Computed values

Formula	Space group	Case	Method	Remark	Result
La4BiAs2Te	P2/m, No. 10	neutral vacant arsenic site (VAs) (site 1 of 2), supercell of 32 atoms	DFT (r2SCAN)	-	average outward displacement of the defect's nearest neighbors 0.080 angstrom; maximum host-atom displacement 0.085 angstrom
Ni6Zn2N	Fm-3m, No. 225	(111)-oriented surface, film 16.6 angstroms in thickness	hybrid DFT (HSE06)	doubtful: it includes the strain energy of another functional's geometry	surface energy γ 1.83 J/m^2
CsRbHgTe	F-43m, No. 216	neutral antisite tellurium on the mercury sublattice (TeHg), supercell of 32 atoms	DFT-PBEsol	-	calculated largest Eg near the Fermi energy 1.583 eV; calculated E_gap (HOMO-LUMO) 0.000 eV
PdNi2RhO6	R3, No. 146	-	DFT-PBEsol	doubtful: the cell isn't fully relaxed	atomic volume 9.8 Å3/atom
SbTeBr	P3m1, No. 156	-	rVV10	-	atomic volume 33.9 Å3/atom
Mg2Ga3AlO8	C2/m	neutral Mg vacancy, 28-atom cell	HLE17	-	total spin magnetic moment of the cell 1.996 Bohr magnetons; maximum spin magnetic moment on a single atom 0.408 Bohr magnetons
ordered Ta0.6Nb0.4	I4/mmm, No. 139	-	DFT (r2SCAN)	-	electronic DOS in a window of about ±0.4 eV centered on the Fermi energy 1.325 states/eV per atom
TaRuP	Pnma, No. 62	iridium atom occupying a ruthenium lattice site (IrRu), 1 out of 8	DFT (r2SCAN)	-	electronic DOS in a window of about ±0.4 eV centered on the Fermi energy 0.329 states/eV per atom
ordered In0.25Ga0.25Al0.5P	I-4, No. 82	neutral indium self-interstitial (In_{i}), 32-atom cell, chemical potentials of the pure elements	DFT (LDA)	doubtful: it includes the strain energy of another functional's geometry	formation energy 4.08 eV
ZrWSi	Pnma, No. 62	(100)-oriented surface, film 10.4 angstroms in thickness	DFT-PBEsol	-	electronic DOS in a window of about ±0.2 eV centered on the Fermi energy 0.671 states/eV per atom
MgZr4InC2	P-6m2, No. 187	zinc atom occupying an indium lattice site (ZnIn), 1 out of 4	DFT-PBEsol	-	substitution energy E_sub 0.98 eV
Ag3Sn4	C2/m, No. 12	-	DFT-PBEsol	-	lowest optical phonon frequency at Γ (imaginary shown as negative) 46.36 cm^-1
Fe5Ge	P-3m1	(11-20) surface, 6.0 Å film	DFT-PBEsol	-	total magnetic moment per atom 1.90 μ_B/atom
stannite Cu2CdSiTe4	-	selenium atom occupying a copper lattice site (SeCu), 1 out of 8	hybrid DFT (HSE06)	doubtful: it includes the strain energy of another functional's geometry	substitution energy E_sub 2.24 eV
Sc4FeGa	C2/c, No. 15	(001)-oriented surface, film 10.6 angstroms in thickness	DFT (LDA)	doubtful: it includes the strain energy of another functional's geometry	surface energy γ 1.63 J/m^2
CsPbIrH6	P3m1, No. 156	neutral vacant cesium site (VCs), supercell of 72 atoms	r2SCAN0	-	calculated E_gap (HOMO-LUMO) 1.749 eV; total spin magnetic moment of the cell 1 Bohr magnetons; maximum spin magnetic moment on a single atom 0.155 Bohr magnetons